First-principles data

an isolated pair of neutral Mn and Fe atoms, lowest electronic state found, relative to the separate atoms / scalar-relativistic CCSD(T) (remark: not checked against measurements) / potential energy of interaction with the atoms 0.25 Å apart 7159.0 eV / potential energy of interaction with the atoms 0.3 Å apart 4589.9 eV / potential energy of interaction with the atoms 0.35 Å apart 3109.4 eV / potential energy of interaction with the atoms 0.4 Å apart 2203.2 eV / potential energy of interaction with the atoms 0.45 Å apart 1570.3 eV / potential energy of interaction with the atoms 0.5 Å apart 1090.7 eV
single gas-phase pair of neutral Br and Sr atoms, lowest potential curve found, separated-atom asymptote set to zero / scalar-relativistic ωB97M-V (remark: not checked against measurements) / potential energy of interaction with the atoms 1.3 Å apart 59.90 eV / potential energy of interaction with the atoms 1.4 Å apart 41.73 eV / potential energy of interaction with the atoms 1.5 Å apart 29.16 eV / potential energy of interaction with the atoms 1.6 Å apart 19.76 eV / potential energy of interaction with the atoms 1.8 Å apart 7.915 eV / potential energy of interaction with the atoms 2 Å apart 1.674 eV
single gas-phase pair of neutral Si and Os atoms, lowest potential curve found, separated-atom asymptote set to zero / scalar-relativistic PBE0 (remark: not checked against measurements) / potential energy of interaction with the atoms 0.6 Å apart 829.1 eV / potential energy of interaction with the atoms 0.7 Å apart 489.1 eV / potential energy of interaction with the atoms 0.8 Å apart 300.4 eV
single gas-phase pair of neutral S and Ta atoms, lowest potential curve found, separated-atom asymptote set to zero / scalar-relativistic Hartree-Fock (remark: not checked against measurements) / potential energy of interaction with the atoms 0.25 Å apart 10791.0 eV / potential energy of interaction with the atoms 0.3 Å apart 6866.7 eV / potential energy of interaction with the atoms 0.35 Å apart 4590.8 eV / potential energy of interaction with the atoms 0.4 Å apart 3185.0 eV / potential energy of interaction with the atoms 0.45 Å apart 2252.7 eV / potential energy of interaction with the atoms 0.5 Å apart 1614.4 eV
an isolated pair of neutral In and Os atoms, lowest electronic state found, relative to the separate atoms / scalar-relativistic CCSD(T) (remark: not checked against measurements; lacks spin-orbit coupling, which matters here) / potential energy of interaction with the atoms 2.2 Å apart -0.679 eV / potential energy of interaction with the atoms 2.4 Å apart -1.815 eV
an isolated pair of neutral P and Ru atoms, lowest electronic state found, relative to the separate atoms / scalar-relativistic CCSD(T) (remark: not checked against measurements) / potential energy of interaction with the atoms 0.2 Å apart 11801.2 eV / potential energy of interaction with the atoms 0.25 Å apart 7229.2 eV / potential energy of interaction with the atoms 0.3 Å apart 4756.1 eV / potential energy of interaction with the atoms 0.35 Å apart 3316.4 eV / potential energy of interaction with the atoms 0.4 Å apart 2353.1 eV / potential energy of interaction with the atoms 0.45 Å apart 1677.5 eV
single gas-phase pair of neutral S and In atoms, lowest potential curve found, separated-atom asymptote set to zero / scalar-relativistic MP2 (remark: not checked against measurements) / potential energy of interaction with the atoms 0.25 Å apart 8334.0 eV / potential energy of interaction with the atoms 0.3 Å apart 5562.1 eV / potential energy of interaction with the atoms 0.35 Å apart 3838.7 eV / potential energy of interaction with the atoms 0.4 Å apart 2688.4 eV / potential energy of interaction with the atoms 0.5 Å apart 1435.5 eV / potential energy of interaction with the atoms 0.6 Å apart 842.8 eV
an isolated pair of neutral He and Cu atoms, lowest electronic state found, relative to the separate atoms / scalar-relativistic PBE0 (remark: not checked against measurements) / potential energy of interaction with the atoms 0.05 Å apart 11415.5 eV / potential energy of interaction with the atoms 0.07 Å apart 7174.0 eV / potential energy of interaction with the atoms 0.1 Å apart 4215.8 eV / potential energy of interaction with the atoms 0.125 Å apart 2954.4 eV / potential energy of interaction with the atoms 0.15 Å apart 2168.2 eV / potential energy of interaction with the atoms 0.2 Å apart 1258.4 eV